At the r2SCAN+rVV10 level, barium polonide [P63/mmc, hexagonal] shows a net moment of 0.00 μB/atom. At the DFT (r2SCAN) level, Ti4SiC2O [P63/mmc] shows a net moment of 0.00 μB/atom. According to r2SCANh, ScNb3O6 [R-3, rhombohedral] has a net moment of 0.00 μB/atom. At the r2SCAN+rVV10 level, MgIn4P4Te [R3m, rhombohedral] shows a net moment of 0.00 μB/atom. According to r2SCAN+rVV10, Mg2AgB2 [R-3m, rhombohedral] has a net moment of 0.00 μB/atom. According to DFT (r2SCAN), π-lutetium borate has a net moment of 0.00 μB/atom. At the DFT (PBEsol) level, WNiB [Pnma, orthorhombic] shows a net moment of 0.00 μB/atom. According to PBE0, Cs2LiTaO4 [Pca21, orthorhombic] has a net moment of 0.00 μB/atom. According to DFT (r2SCAN), SrBeSiO(BO3)2 [R3] has a net moment of 0.00 μB/atom. At the DFT (PBEsol) level, Ca2InN [Cmcm, orthorhombic] shows a net moment of 0.00 μB/atom. At the DFT (r2SCAN) level, Sc4CO3 [Pm-3m, cubic] shows a net moment of 0.00 μB/atom. At the r2SCAN+rVV10 level, Hg2TlBi2 [I4/mmm] shows a net moment of 0.00 μB/atom. At the r2SCAN+U level, Cs2HgTiO4 [P21/m, monoclinic] shows a net moment of 0.00 μB/atom. At the hybrid DFT (HSE06) level, cubic magnesium peroxide shows a net moment of 0.00 μB/atom. At the r2SCAN+U+rVV10 level, Na2WOF6 [Cm] shows a net moment of 0.00 μB/atom. According to r2SCAN+rVV10, Ca2CdSb2 [Cmc21, orthorhombic] has a net moment of 0.00 μB/atom. At the HSE06+D3 level, tin thiohypodiphosphate [R-3, rhombohedral] shows a net moment of 0.00 μB/atom. At the DFT (r2SCAN) level, Sc3TiTa [Pnma] shows a net moment of 0.00 μB/atom. At the r2SCAN+rVV10 level, HgMoAs2Se2 [P3m1] shows a net moment of 0.00 μB/atom. At the r2SCAN+rVV10 level, Be2GeSiP4 [I-4, tetragonal] shows a net moment of 0.00 μB/atom. At the DFT (r2SCAN) level, BaLaN4 [C2, monoclinic] shows a net moment of 0.00 μB/atom. According to r2SCAN+rVV10, (NO)(PF6) [Pc] has a net moment of 0.00 μB/atom. At the r2SCAN+rVV10 level, Ga2Sn2Ge [I-4, tetragonal] shows a net moment of 0.00 μB/atom. At the DFT (r2SCAN) level, CsAsO3 [Cmce, orthorhombic] shows a net moment of 0.00 μB/atom.